| Formula | Symmetry | System | Theory | Remark | Result |
|---|---|---|---|---|---|
| Mo4SSe3Te4 | Cm | [010], [100] shear strain component = +1.2% | DFT-LDA | - | hole eff. mass (directional harmonic avg.) 1.431 mₑ; strain energy Es 0.204 meV per atom; shear stress σs 0.245 GPa |
| BeP2 | P21/c | - | DFT (PBEsol) | - | hole eff. mass (directional harmonic avg.) 0.412 mₑ |
| BaCaCdP2 | Cmc2_1 | - | r2SCAN meta-GGA | doubtful | hole eff. mass (directional harmonic avg.) 0.341 mₑ |
| In2AlP2As | P3m1 | +1.6% biaxial strain in the (0001) plane, other dimensions held | r2SCAN meta-GGA | - | hole eff. mass (directional harmonic avg.) 0.197 mₑ; strain energy Es 6.443 meV per atom; mean in-plane normal stress in the tension-positive convention 2.548 GPa |
| zirconium titanate (ZrTiO4) | Pmmm | - | r2SCAN meta-GGA | - | hole eff. mass (directional harmonic avg.) 2.207 mₑ |
| rhombohedral lanthanum aluminum oxide | - | - | r2SCAN meta-GGA | doubtful | hole eff. mass (directional harmonic avg.) 1.625 mₑ |
| SnGe2SiO8 | Cmmm | - | DFT (PBEsol) | - | hole eff. mass (directional harmonic avg.) 1.380 mₑ; Hill shear modulus 130.2 GPa; Hill Young's modulus EH 328.5 GPa; Poisson's ratio from the Hill-averaged bulk and shear moduli 0.261; polycrystalline longitudinal elastic wave velocity vl 8.190 km/s |
| carbon disulphide (CS2) | Pbcn | 6 GPa | HISS | - | hole eff. mass (directional harmonic avg.) 0.585 mₑ |
| KLiSe | P4/nmm | - | DFT (PBEsol) | doubtful | hole eff. mass (directional harmonic avg.) 0.957 mₑ |
| HgZn6S7 | R3m | - | r2SCAN meta-GGA | - | hole eff. mass (directional harmonic avg.) 0.600 mₑ |
| InAl3BP5 | R3m | - | DFT (PBEsol) | doubtful: the gap is so narrow that the bands may be inverted | hole eff. mass (directional harmonic avg.) 0.332 mₑ |
| Na2SiMoN4 | I-4 | +4.5% (001) biaxial strain | HSE06 hybrid DFT | doubtful | hole eff. mass (directional harmonic avg.) 1.774 mₑ |
| C2H6N10S2 | P-1 | - | r²SCAN+D3(BJ) | - | hole eff. mass (directional harmonic avg.) 1.490 mₑ |
| NaMg4PAs2 | P4/mmm | - | HSE06 hybrid DFT | doubtful | hole eff. mass (directional harmonic avg.) 0.491 mₑ |
| C2H2N4O12 | P21/c | -1.2% biaxial strain in the (010) plane | rVV10 | - | hole eff. mass (directional harmonic avg.) 3.342 mₑ; strain energy Es 0.254 meV per atom; mean in-plane normal stress in the tension-positive convention -0.293 GPa |
| CaSbAsO6 | P312 | - | r2SCAN meta-GGA | - | hole eff. mass (directional harmonic avg.) 3.573 mₑ |
| MgZn3Hg2Te6 | C2 | -0.8% (001) biaxial strain | r2SCAN meta-GGA | - | hole eff. mass (directional harmonic avg.) 0.235 mₑ; strain energy Es 0.703 meV per atom; mean in-plane normal stress in the tension-positive convention -0.414 GPa |
| LiCuZnHfS4 | P222 | uniaxially strained by +2% along [010], zero transverse strain | HLE16 | - | hole eff. mass (directional harmonic avg.) 2.287 mₑ |
| C2H4Bi4 | Cc | - | rVV10 | - | hole eff. mass (directional harmonic avg.) 0.888 mₑ |
| silicon(IV) sulfide (SiS2) | I4/mcm | same cell size and shape as SiSe2 | r²SCAN+D3(BJ) | - | hole eff. mass (directional harmonic avg.) 1.988 mₑ |
| NaIBr | Cm | - | HSE06 hybrid DFT | doubtful | hole eff. mass (directional harmonic avg.) 0.262 mₑ |
| TaCoSi | F-43m | - | DFT (PBEsol) | doubtful | hole eff. mass (directional harmonic avg.) 0.671 mₑ |
| Bi4Ta2O11 | P-1 | - | DFT (PBEsol) | - | hole eff. mass (directional harmonic avg.) 2.654 mₑ |
| HfPt2S6 | C2/m | - | vdW-DF-C09 | - | hole eff. mass (directional harmonic avg.) 1.770 mₑ |
| As2S2Se | R3m | +0.5% biaxial strain in the (0001) plane | r²SCAN+D3(BJ) | doubtful | hole eff. mass (directional harmonic avg.) 0.409 mₑ |
| Y2S2Te | P-3m1 | - | PBEsol+SOC | - | hole eff. mass (directional harmonic avg.) 0.348 mₑ |
| KPH | P1 | +1.5% uniaxial strain parallel to [100] | r2SCAN meta-GGA | doubtful: this method may have relaxed the cell to another structure than the given one | hole eff. mass (directional harmonic avg.) 2.061 mₑ; strain energy Es 0.234 meV per atom; uniaxial stress (+ tensile, − compressive) 0.252 GPa |
| C5H8F4N2O | C2/c | - | TASK | doubtful | hole eff. mass (directional harmonic avg.) 8.652 mₑ |
| AtBr2F | Cmc2_1 | - | rVV10 | - | hole eff. mass (directional harmonic avg.) 1.549 mₑ; Hill shear modulus 7.35 GPa; Hill Young's modulus EH 19.45 GPa; Poisson's ratio from the Hill-averaged bulk and shear moduli 0.323 |
| BaSrGeS4 | P2_1/m | -2.4% uniaxial strain parallel to [100] | DFT (PBEsol) | - | hole eff. mass (directional harmonic avg.) 0.568 mₑ; strain energy Es 1.932 meV per atom; uniaxial stress (+ tensile, − compressive) -0.849 GPa |
| C4H5NO3 | P2_12_12_1 | 1 GPa | r²SCAN+D3(BJ) | doubtful | hole eff. mass (directional harmonic avg.) 5.563 mₑ |
| MgCd4Zn3S8 | P3m1 | - | DFT-LDA | - | hole eff. mass (directional harmonic avg.) 0.447 mₑ |